low-density a-InGaZnO4 model with ρ = 5.53 g·cm⁻³, Zn atom (bonded to 4 O; 3.88 Å from the defect) at interstitial H (charge -1; as H on metal; nearest metals Zn at 1.6 Å, Zn at 1.7 Å, In at 2.3 Å, Ga at 3.3 Å and Zn at 3.5 Å) / r2SCAN meta-GGA (remark: not checked against measurements; a learned potential made the glass; usually not the lowest form at this charge; without the cell's charged background, about 0.2 eV higher per unit of positive charge; with the core hole its sign may differ) / initial-state Zn 1s binding-energy shift (relative to its element's mean in the defect-free film): -0.34 eV / initial-state Zn 1s binding-energy shift (relative to the same atom without the defect): 0.02 eV